Calculated properties

rev-vdW-DF2//r2SCAN+rVV10 gives the reaction MoCl5 → MoCl4* + Cl* on clean (0001) facet of Ru (lateral cell area: 1.01 nm²) (remark: not checked against measurements) a ΔE_rxn (separated reactants → adsorbed products, surface annealed) of -5.88 eV.
B2GP-PLYP-D3(BJ)//ωB97X-D3(BJ) predicts that e + AlH(NH2)2 → NH2 + AlH(NH2)+ + 2e (dissociative ionization, gas phase) (remark: not checked against measurements) has a thermochemical threshold at 0 K of 11.39 eV.
PBEsol + Landauer transport gives Ag at the Σ3 (112)[1-10] symmetric tilt grain boundary in fcc Cu (substituting for Cu, 6.39 solute atoms per nm²) (remark: the same calculation in r2SCAN missed its lab check on pure metals' clean boundaries; the solute changed the boundary's structure; may not be converged) a solute contribution to the specific grain boundary resistance of 0.054 fΩ m², an areal resistance of 0.158 fΩ m², an electron reflection coefficient R (mean) of 15.1 % and a specific Landauer conductance (per unit area) of 0.9582 ×10¹⁵ S/m².
r2SCAN gives C on Si's site next to Sn on Si's site in α-quartz SiO2 (P3221) (charge 0, C1 symmetry, local vibrational mode: the highest of 5, in a phonon gap) (remark: the structure may be metastable in r2SCAN) an angle between the c axis and the displacement of the defect C atom of 85 degrees.
r2SCAN+rVV10//rev-vdW-DF2 gives the reaction SiI3* → SiI2* + I* on Si-terminated TaSi2(10-12) (remark: not checked against measurements; the surface itself rearranges) an energy change of the surface reaction, each species adsorbed on its own of -0.56 eV.
ωB97M-V/C-PCM//B3LYP-D4 gives the aqueous cleavage of the Si-H bond of Si(OSiH3)3-H (a cluster model of silicon's native oxide) by water (helped by F⁻) (3 additional explicit water molecules, 1 M etchant, associative mechanism) (remark: this method missed its lab check) a Gibbs free energy barrier at 25 °C (largest rise from the reactants or any preceding minimum) of 88.7 kJ/mol and a per-bond log10 TST rate (rate in s⁻¹) for 1 M etchant at T = 25 °C of -2.8.
optB88-vdW//rev-vdW-DF2 gives the reaction Cu(dmap)2* → Cu(CH3N(CH3)CH2C(CH3)O)(dmap)* + H* on Al-terminated θ-CuAl2(001) precovered with 1.6 dmap per nm² (1.83 nm² cell, dmap: 1-dimethylamino-2-propoxide) (remark: the same calculation in rev-vdW-DF2 missed its lab check on clean surfaces' barriers; the layer rearranges into a higher form than its reference, and a lower one may exist) an E_TS − E_IS, with the adsorbed reactant as initial state of 1.30 eV and a transition-state energy referenced to the vapour-phase reactant of -2.63 eV.
PBEsol gives randomly placed interstitial O atoms in Ir (Fm-3m) (2.9 per 100 lattice sites) a density of 22.2 g/cm³ and a volume change relative to the perfect crystal with the same number of lattice sites (uncertainty at least 0.5 percentage points) of 2.2 %.
ωB97M-V//r2SCAN+rVV10 predicts that BF3 on amorphous HfO2 with 6.7 OH/nm² (non-dissociative adsorption, θ = 0.84 nm⁻²) (remark: not checked against measurements; one small patch, and a learned potential made the glass; a bond of the surface opens) has a binding energy to the surface (negative if bound) of -1.93 eV.
r2SCAN+rVV10 gives the band of the Si-H stretch of SiH bonded to three Si (3 modes per cell) at the reacting site before the step SiHCl3(g) → SiHCl2* + Cl* (at two bonded surface atoms (bare Si and bare Si)) on otherwise hydrogen-terminated Si(110) surface (lateral cell size 1.3 nm²) a harmonic wavenumber of the lowest mode in the band of 2134 cm-1 and a harmonic frequency ω of the band's highest-frequency mode of 2157 cm-1.
r2SCAN+rVV10 predicts that the reaction Si-H + H2O → Si-OH + H2 of one molecule with one Si-H bond in hydrogenated amorphous silicon carbide (a-SiC:H, 42 at.% H, Si40C44H60 cell) (at one 1.48 Å bond picked as typical, with the attacked Si bonded to H at 1.48, C at 1.87, C at 1.89 and C at 1.90 Å, and the leaving H to 1 Si, before the molecule comes) (remark: the glass is a bond-switching model) has a net Bader charge of the silicon atom under attack of 2.72 e and a net atomic charge of the leaving H from Bader analysis of -0.67 e.
PBE0-D3(BJ) gives the gas-phase reaction GaEt3(PMe3) → GaEt3 + PMe3 (remark: this method missed its lab check) a bond dissociation enthalpy at 298 K of 86.3 kJ/mol and an entropy of reaction at 298 K and 1 bar of 171 J/(mol K).
PBE0-D3(BJ)//ωB97X-D3(BJ) predicts that AlF3 + HI → AlF2I + HF (gas-phase protonolysis) (remark: the same calculation in ωB97M-V missed its lab check on activation energies; the saddle lies below the separated products) has an enthalpy of the singlet transition state relative to the separated reactants at 298 K of -19.5 kJ/mol.
ωB97X-D3(BJ) predicts that gaseous Bi(NMe2)3 (name: tris(dimethylamido)bismuth) has a centre-to-ligand Bi–N distance of 2.120 angstrom, a smallest N–Bi–N bond angle of 91 degrees and a θ_max(N–Bi–N) of 105 degrees.
r2SCAN with HSE06 band edges gives interstitial Ag in C (Fd-3m) (remark: a lower state may be missing; not converged with the cell's size) a zero-phonon energy for electron capture at a centre of charge +1 of 3.15 eV, a structural relaxation energy after a defect of charge +1 captures an electron of 0.84 eV, a mean phonon energy E_ph for capture of an electron by the +1 charge state of 56 meV, a lower-bound estimate of the Huang–Rhys parameter S for electron trapping in charge state +1 of 15.2, a classical ΔE_b for nonradiative electron capture at charge +1 of 1.57 eV and a spectral width of the emission at T = 300 K (e⁻ capture, initial q = +1) of 0.57 eV.
PBEsol predicts that wurtzite GaN with Lu on 33.3% of the cation sites ((0001) film at -3% biaxial strain, one quasi-random Ga32Lu16N48 cell) (remark: the same calculation in HSE06 missed its lab check) has a calculated VBM–CBM gap (counting any defect levels) of 2.14 eV.
ωB97M-V//PBE0-D3(BJ) gives the gas-phase reaction AsH2(NHtBu) → AsH2(NH2) + Me2C=CH2 (remark: not checked against measurements) a one-step activation enthalpy at 298 K of 284.4 kJ/mol, a ΔG^‡ for one step at 298 K, 1 bar of 283 kJ/mol, a ΔG^‡ for one step at 500 K, 1 bar of 283 kJ/mol and a ΔG^‡ for one step at 700 K, 1 bar of 282 kJ/mol.
r2SCAN+rVV10 gives the reaction [C2H5O]* + HfCl4 → Cl* + [C2H5O]HfCl3 at a full inhibitor layer of ethanol (bound by EtOH + OH* → C2H5O* + H2O; 4.7 per nm²) on amorphous Ta2O5 surface bearing 4.7 OH groups per nm² (lateral cell area: 1.27 nm²) (remark: not checked against measurements; in the adsorbed product the ligand only bridges to the surface; one patch of a glass that a learned potential made; the slab has a lower form) a ΔE_r for forming the adsorbed products from the non-interacting reactants of -1.19 eV.
r2SCAN + one-dimensional multiphonon theory with HSE06 coupling predicts that As_{Ga} in wurtzite gallium mononitride (spin-polarized, total moment 1 μB at charge state +1 and 0 μB at charge state 0) (remark: one charge is never the lowest (negative U); one vibration describes it poorly; near or past the s-wave limit, so it only shows fast capture; such values missed their lab check badly, and real capture can be far faster) has an electron trapping cross-section at 300 K, direct multiphonon mechanism, trap charge +1 before capture of 1.3e-13 cm².
r2SCAN + spin-orbit coupling predicts that Ba2Nb5O9 (P4/mmm) (r2SCAN-optimized geometry) has a (ρ₀λ)_a, constant mean free path of 21.5 ×10⁻¹⁶ Ω m², a ρ₀λ product along c (constant mean free path approximation) of 165 ×10⁻¹⁶ Ω m² and a ρλ product (constant mean free path, from the direction-averaged conductivity) of 30.3 ×10⁻¹⁶ Ω m².
optB88-vdW//rev-vdW-DF2 predicts that dissociation of adsorbed CH3NCH2 into CH3NCH* and H* on Al-terminated Al3Ta(110) (remark: the same calculation in rev-vdW-DF2 missed its lab check) has an E_TS − E_IS, with the adsorbed reactant as initial state of 1.05 eV and a transition-state energy referenced to the vapour-phase reactant of -0.55 eV.
harmonic transition-state theory on optB88-vdW//rev-vdW-DF2 gives the reaction SiIN(C(CH3)(NCH3))(CH3)* → SiN(C(CH3)(NCH3))(CH3)* + I* on Ni-terminated δ-Ni2Si(100) (axes b < a < c) (remark: the same calculation in rev-vdW-DF2 missed its lab check on barriers; the surface itself rearranges) a log₁₀(k_−1/s⁻¹), reverse step, per site with θ = 1 for each reacting adsorbate, T = 300 °C of 6.9.
HSE06 gives F on C's site next to a vacancy of Si in 4H-SiC (P63mc) (4H polytype, charge +1, spin 1, on the hexagonal site of Si and the quasi-cubic site of C, about Cs symmetry, nucleus: Si with 4 C at 1.83 to 1.90 Å, 1.83 Å from the atom with the most spin, mean of 2 alike, the higher in isotropic coupling's size of 2 such) an integrated spin magnetization in the atom's Voronoi volume of 0.010 electrons, a PAW-sphere s spin population of the atom of -0.002 electrons, a p-orbital spin population in the atom's PAW sphere of -0.004 electrons and a d-projected spin magnetization within the atom's PAW sphere of 0.009 electrons.
scalar-relativistic ωB97M-V gives the isolated neutral Y–W diatomic system (lowest potential curve found, separated-atom asymptote set to zero) (remark: not checked against measurements; lacks spin-orbit coupling, which matters here) an interaction energy ΔE_int at 1.1 Å of 138.9 eV, an interaction energy ΔE_int at 1.2 Å of 87.18 eV, an interaction energy ΔE_int at 1.3 Å of 54.39 eV, an interaction energy ΔE_int at 1.4 Å of 33.28 eV, an interaction energy ΔE_int at 1.5 Å of 19.82 eV and an interaction energy ΔE_int at 1.6 Å of 11.36 eV.